Sc4MgZnO8 (space group F-43m) by HSE06 (remark: doubtful: it includes the strain energy of another functional's geometry) => energy of mixing from Sc2ZnO4 and Sc2MgO4 in the Fd-3m structure -0.752 meV/atom